Simulation summary

At the r²SCAN level, a neutral In vacancy (V_In) (next to 1 N) in In5NP4 (I-4) (calculated in a cell of 30 atoms) shows a net spin moment of the cell of 0.995 μB and a largest spin moment on one atom of 0.100 μB.

At the rVV10 level, a neutral Ga vacancy (V_Ga) (next to 1 In and 3 S) in ordered In0.5Ga0.5S0.375Se0.625 (P3m1) (calculated in a cell of 48 atoms) (remark: doubtful: the moment doesn't fit the electron count, so bands are partly filled on this k-mesh) shows a net spin moment of the cell of 0.625 μB and a largest spin moment on one atom of 0.050 μB.

According to HSE12s, an In-on-Ag substitution (In_Ag) in Mo6CoAg (Pm-3) (substituted fraction x = 1/4) (remark: doubtful) has a net spin moment of the cell of 11.68 μB.

At the r²SCAN level, a Sb-on-Pb substitution (Sb_Pb) (site 3 of 3) in ordered PbHf0.75Ti0.25O3 (Pm) (substituted fraction x = 1/8) shows a net spin moment of the cell of 1 μB and a largest spin moment on one atom of 0.588 μB.

At the rVV10 level, a La-on-Zr substitution (La_Zr) in ZrS3 (zirconium trisulfide) (P2_1/m) (substituted fraction x = 1/8) shows a net spin moment of the cell of 1 μB and a largest spin moment on one atom of 0.078 μB.

At the r2SCAN+rVV10 level, Sn substituting for Co in Mg2CrCo3S8 (R-3m) (1 in 6) (remark: not the ground state) shows a net spin moment of the cell of 7 μB and a largest spin moment on one atom of 2.808 μB.

According to HLE16, a Hf-on-Ta substitution (Hf_Ta) in Y3TaO7 (Cmcm) (substituted fraction x = 1/4) (remark: doubtful: the moment doesn't fit the electron count, so bands are partly filled on this k-mesh) has a net spin moment of the cell of 0.707 μB and a largest spin moment on one atom of 0.161 μB.

According to r2SCAN+rVV10, a Cd-on-Al substitution (Cd_Al) in CTAS (Ca3Al3Si2TaO14) (substituted fraction x = 1/9) (remark: doubtful: the cell isn't fully relaxed) has a net spin moment of the cell of 1 μB and a largest spin moment on one atom of 0.230 μB.